Calculated properties

| formula | space group | system | theory | remark | result |
|---|---|---|---|---|---|
| WCoB | Pnma | (001) surface, 13.1 Å film | DFT (PBEsol) | - | density of states within about 0.2 eV of the Fermi level 0.577 states/eV per atom |
| Pd2LiBi | P4/mmm | - | DFT (PBEsol) | - | density of states within about 0.2 eV of the Fermi level 0.418 states/eV per atom; mean Fermi velocity 4.918 10⁵ m/s; elastic constant C11 88.31 GPa; elastic constant C12 98.20 GPa; elastic constant C13 95.83 GPa; elastic constant C33 125.2 GPa |
| 4H-Ag | P63/mmc | (0001) surface plane, 7.0 Å film | DFT (PBEsol) | doubtful | density of states within about 0.2 eV of the Fermi level 0.306 states/eV per atom |
| L11 CoPt | - | (10-10) surface plane, 3.9 Å film | DFT (PBE) | - | density of states within about 0.2 eV of the Fermi level 1.399 states/eV per atom; spin polarisation near the Fermi level -70.94 %; largest spin moment on one atom 2.057 μB |